Simulation summary

Within HSE06 hybrid DFT, V_O in a-In-Nb-O (In:Nb = 5:1) (E_F at the CBM, referenced to ½O2) (remark: a learned potential made the glass; not checked against measurements; single trapped electrons weren't searched, and may be lower in hybrids; some of its traps are shallow in r2SCAN, and may ionise in a larger cell; at some sites another trap is over 1 eV lower) is found to have a formation energy standard deviation among defect sites, charge 0 of 0.64 eV. Within HISS, V_O in a-In-Hf-O (In:Hf = 5:1) (E_F at the CBM, referenced to ½O2) (remark: a learned potential made the glass; not checked against measurements; some of its traps are shallow in r2SCAN, and may ionise in a larger cell) is found to have a formation energy standard deviation among defect sites, charge 0 of 0.55 eV. V_O in a-Ga-Zn-O (Ga:Zn = 5:1) (E_F at the CBM, referenced to ½O2) was studied in r2SCAN meta-GGA (remark: a learned potential made the glass; not checked against measurements), where its formation energy standard deviation among defect sites, charge +2 equals 0.53 eV. Within HSE06 (relaxed in HSE06), one Cl atom replacing one O atom in amorphous In-Ga oxide (In:Ga atomic ratio 1:5) (E_F at the CBM, chemical potentials referenced to ½Cl2 and ½O2) (remark: a learned potential made the glass; not checked against measurements) is found to have a formation energy standard deviation among defect sites, charge +1 of 0.55 eV. Within HSE06 hybrid DFT, an O vacancy in amorphous Sn-Zn oxide (Sn:Zn = 1:1) (Fermi level at the conduction band minimum, against ½O2) (remark: a learned potential made the glass; not checked against measurements; some of its traps are shallow in r2SCAN, and may ionise in a larger cell) is found to have a formation energy standard deviation among defect sites, charge 0 of 0.50 eV. Within HISS, an H-occupied O vacancy in amorphous In-Zn oxide with In:Zn = 5:1 (E_F at the CBM, chemical potentials referenced to ½O2 and ½H2) (remark: a learned potential made the glass; not checked against measurements; some of its traps are shallow in r2SCAN, and may ionise in a larger cell; at some sites another trap is over 1 eV lower) is found to have a formation energy standard deviation among defect sites, charge -1 of 0.56 eV. Within r2SCAN meta-GGA, an H-occupied O vacancy in amorphous In-Al oxide with In:Al = 2:1 (E_F at the CBM, chemical potentials referenced to ½O2 and ½H2) (remark: a learned potential made the glass; not checked against measurements) is found to have a formation energy standard deviation among defect sites, charge +1 of 0.17 eV. Within DD-PBE0, fluorine interstitial (F_i) in amorphous Ga-Zn oxide with Ga:Zn = 1:2 (E_F at the CBM, referenced to ½F2) (remark: a learned potential made the glass; not checked against measurements) is found to have a formation energy standard deviation among defect sites, charge -1 of 0.27 eV.